DFT results

Formula	Symmetry	Case	Theory	Remark	Result
Al5Ni2CoRu2	P4mm	-	MACE-MPA-0 (machine-learned potential)	-	C44 106.6 GPa; polycrystalline Poisson's ratio ν (Hill average) 0.260; aggregate compressional wave velocity VP 6.791 km s⁻¹; polycrystalline transverse sound velocity 3.868 km s⁻¹; Debye temperature from elastic constants 549.4 K
Ga4AuPt3Ba2	P-4m2	neutral V_Pt defect (4-fold site), 30-atom host supercell, chemical potentials taken from the elemental phases	r2SCAN meta-GGA	-	E_f 1.36 eV
ordered PbS0.6Te0.4	R-3m	(010) slab, 8.7 Å thin film	HISS	-	IP 5.08 eV
GaAlLa2O6	P21/c	-	mBEEF	doubtful: it includes the strain energy of another functional's geometry	ΔEf -3.28 eV per atom
Ti3Zn3N	Fd-3m	P substituting for N, 1 in 4	r2SCAN meta-GGA	-	electronic density of states near the Fermi level (within about 0.4 eV) 0.674 states/eV per atom
CuRb4Si2O7	P-1	neutral O_i defect, calculated in a cell of 28 atoms	HSE06 hybrid DFT	-	maximum displacement of a host atom from its unrelaxed position 0.845 Å
Fe2RuB3	R32	-	PET-OMat-S (machine-learned potential)	-	arithmetic mean of the Voigt and Reuss shear moduli 157.1 GPa; Hill-averaged Young's modulus 399.8 GPa; frequency of the highest optical mode at Γ in the computed cell 640.2 1/cm; enthalpy of mixing ΔH_mix from the P-6m2 end members RuB and FeB 39.66 meV/atom; polycrystalline Poisson's ratio ν (Hill average) 0.272; aggregate compressional wave velocity VP 8.092 km s⁻¹
Y5Ge3C	P63/mcm	Sn substituting for Ge, 8.33% Sn	r2SCAN meta-GGA	-	electronic density of states near the Fermi level (within about 0.4 eV) 0.453 states/eV per atom
Mo6VTa	P4/mmm	Sc_Ta defect, 1 out of 4	HSE06 hybrid DFT	-	electronic density of states near the Fermi level (within about 0.4 eV) 0.457 states/eV per atom
NbVO4	Pmma	Hf_V defect, 1 out of 4	mBEEF	-	net μ_spin per cell 7 Bohr magnetons; largest on-site spin moment 1.827 Bohr magnetons
SrMgAl3Si	P3m1	-	PET-MAD-S 1.6 (machine-learned potential)	-	bulk modulus B 46 GPa
Cd5Se4Te	I-4	(100) surface, 4.9 Å film	HSE03	-	conduction band minimum below the vacuum level 3.92 eV